Task: estimate the B3LYP-D4/C-PCM result for the second intermediate in the aqueous cleavage of the Y-O bond of YCl2(H2O)-OY(OH)2(H2O) (a cluster model of Y2O3) by HCl (3 further explicit waters, etchant at 1 mol/L, its parts already together, a path on which the metal first binds the new group; at this point: with the bond whole and a new group other than water on the metal).
Answer: yttrium–oxygen separation along the bond to the leaving group 2.496 Å

Q: What does r²SCAN+rVV10 give for ZnEt2 adsorbed on bare Si0.5Ge0.5(100), with buckled dimers (p(2×2)) (molecular adsorption, coverage 0.82 nm⁻²) (remark: one random arrangement of the alloy; at best metastable, as a reacted form is lower in r2SCAN+rVV10)?
A: The shortest bond from adsorbate Zn to surface Ge is 2.79 Å and the largest change in d(Zn–C) from the free to the adsorbed molecule is 0.023 Å.

Task: estimate the a collision-limit estimate on CCSD(T)//PBE0-D3(BJ) result for the gas-phase reaction Hf(GeH3)(NMe2)3 → Hf(NMe2)3 + GeH3 (remark: not checked against measurements).
Answer: log10 of the upper-bound first-order rate constant (s⁻¹) in the high-pressure limit at 200 °C -15.4, log10 of the upper-bound first-order rate constant (s⁻¹) in the high-pressure limit at 300 °C -9.5 and log10 of the upper-bound first-order rate constant (s⁻¹) in the high-pressure limit at 400 °C -5.4

Q: What does rev-vdW-DF2//r²SCAN+rVV10 give for the reaction SiH3(nBu) → SiH2(nBu)* + H* (SiH3(nBu) = butylsilane) on pristine Ru(0001) (1.01 nm² periodic slab model) (remark: not checked against measurements; other bonds change too)?
A: The reaction energy before product desorption, relative to the separated reactants is -3.54 eV.

Task: estimate the r²SCAN ΔSCF on r²SCAN+rVV10 geometries result for a surface O atom (bonded to 2 Al, and to C of the adsorbate; 0.2 Å above the adsorbate-free surface's top heavy atom) beside intact adsorbed CF3COOH on clean (0001) face of Al2O3 in the alpha phase (adsorbed at a surface density of 0.73 × 10¹⁴ per cm²) (remark: its lab check passed, but had no case like this; at best metastable, as a reacted form is lower; a bond of the surface opens).
Answer: O 1s core-electron binding energy (CEBE) from the adsorbate-free substrate's vacuum level on a scale anchored to one measured line 536.89 eV, O 1s CLS relative to the substrate component 1.55 eV, ΔBE_initial(O 1s) vs. substrate peak 1.45 eV and screening component of the substrate-referenced oxygen 1s binding-energy shift 0.10 eV

Q: What does r2SCAN give for an O atom (bonded to 1 Ga and 2 Zn; to 1 In, 1 Ga and 2 Zn without the defect; 3.35 Å from the defect) at interstitial H (charge -1; as a hydroxyl; nearest metals Zn at 2.4 Å, In at 2.7 Å, In at 2.8 Å, Zn at 2.9 Å and In at 2.9 Å) in low-density non-crystalline InGaZnO4 (mass density 4.75 g/cm³) (remark: such values missed their lab check; a learned potential made the glass; metals trap two of the electrons, and in HSE06 such forms are almost never as stable as charge +1; includes a lasting rearrangement of the glass; the sign means little, as η is near 1)?
A: The nuclear quadrupole coupling constant C_Q of ¹⁷O is -4.04 MHz and the quadrupolar asymmetry is 0.90.

Task: estimate the HSE06 result for interstitial Cu in monoclinic HfO2 (space group P21/c) (charge +2, spin 1/2, about Ci symmetry, nucleus: Hf with 7 O at 2.04 to 2.20 Å, 2.96 Å from the atom with the most spin, mean of 2 alike) (remark: hardly checked against measurements for such a metal; the isotropic part lacks core polarization).
Answer: ¹⁷⁷Hf principal hyperfine coupling constant (smallest in magnitude) -3.44 MHz, ¹⁷⁷Hf principal hyperfine coupling constant (middle by magnitude) -3.77 MHz and principal component of A(¹⁷⁷Hf) with the largest absolute value -3.93 MHz

Task: estimate the r2SCAN result for carbon (space group Fd-3m, No. 227) ([100] tensile test at a constant confining pressure of 4 GPa, other stresses relaxed, stress and strain measured from the hydrostatically compressed state) (remark: past the first instability in r2SCAN).
Answer: dilatation at 32.5% applied strain in tension 36.8 %, dilatation at 35% applied strain in tension 40.6 %, dilatation at 37.5% applied strain in tension 44.5 %, dilatation at 40% applied strain in tension 48.7 % and dilatation at 42.5% applied strain in tension 52.4 %

Q: What does RPBE//PBE0-D3(BJ) give for the gas-phase reaction Rh(acac)(cod) → Rh(cyclo[CH2CH2CHCHCH2CHCHCH])(acac) + H (acac: acetylacetonate, cod: 1,5-cyclooctadiene) (remark: not checked against measurements)?
A: The enthalpy of reaction at 298 K is 337.3 kJ/mol.

Q: What does RPBE on rev-vdW-DF2 geometries give for one Ga atom on a free-standing 1H-TaS2 sheet with an isolated Ta vacancy (remark: not checked against measurements; a trap on the path costs more to leave)?
A: The activation energy for penetration of the sheet from the site where it lands is 0.09 eV.

Q: What does optB88-vdW//r²SCAN+rVV10 give for the reaction O-[C3H9Si]* + Ru(acac)3 → O-Ru(acac)2* + [C3H9Si]acac (Ru(acac)3 = tris(acetylacetonato)ruthenium) at a full inhibitor layer of (dimethylamino)trimethylsilane (bound by SiMe3(NMe2) + H* → SiC3H9* + C2H7N; 2.8 per nm²), less one molecule per cell, on a-SiO2 (4.1 OH/nm²) (1.45 nm² periodic slab model) (remark: not checked against measurements; one patch of a glass that a learned potential made; the slab has a lower form)?
A: The reaction energy before product desorption, relative to the separated reactants is 0.33 eV and the E(separated products) − E(separated reactants) is 1.74 eV.

Task: estimate the transition-state theory on ωB97M-V//r²SCAN+rVV10 result for the reaction [C2H5O]* + Hf(NMe2)4 → NMe2* + [C2H5O]Hf(NMe2)3 (Hf(NMe2)4 = tetrakis(dimethylamido)hafnium) at a full inhibitor layer of ethanol (bound by EtOH + OH* → C2H5O* + H2O; 4.7 per nm²) on a-Ta2O5 (4.7 OH/nm²) (1.27 nm² surface unit cell, gas-phase pressure of 10 Pa) (remark: not checked against measurements; from a constrained structure, not a true saddle; one patch of a glass that a learned potential made; the products lie above the transition state; the slab has a lower form; with estimated vibrations).
Answer: Arrhenius activation energy of the surface reaction starting from the adsorbed state at 250 °C 0.99 eV, lg(k/s⁻¹) for the reaction starting from the adsorbed state, 250 °C 3.5 and log10 of the probability of reaction per gas-surface collision at 250 °C -6.3

Q: What does PBEsol ΔSCF on r²SCAN geometries give for a tin substitutional on zirconium in monoclinic zirconia (space group P21/c, No. 14) (charge 0, atom: O with 3 Zr at 2.12 to 2.23 Å and 1 Sn at 2.42 Å, 2.4 Å from the defect) (remark: such values missed their lab check)?
A: The ΔE_B(O 1s) relative to the same site in the perfect lattice is -0.29 eV and the ΔE_B(O 1s) relative to the perfect-crystal O site average is -0.06 eV.

Task: estimate the LAK on r²SCAN geometries result for an O atom (bonded to 3 In and 1 Zn at 2.09 to 2.22 Å) in a-InGaZnO (In:Ga:Zn = 3:2:1) (pristine structure from quench run 1) (remark: such values missed their lab check; a learned potential made the glass).
Answer: nuclear quadrupole coupling constant C_Q of ¹⁷O 3.42 MHz

Q: What does r²SCAN+rVV10 on r²SCAN geometries give for cleavage along a (111) plane decorated with H interstitials in copper (space group Fm-3m, No. 225) (1 H per primitive in-plane unit cell (planar density 18.09 × 10¹⁴ cm⁻²), electrically neutral cell, fracture plane between layers originally 2.06 Å apart) (remark: not checked against measurements)?
A: The energy per unit cross-sectional area to cleave into two relaxed surfaces is 1.889 J/m2.

Q: What does PBE0-D3(BJ)//ωB97X-D3(BJ) give for the loss of I⁻ from ReI4 on gas-phase electron attachment to leave neutral ReI3 (remark: not checked against measurements)?
A: The thermochemical reaction threshold ΔE(0 K) is -0.72 eV.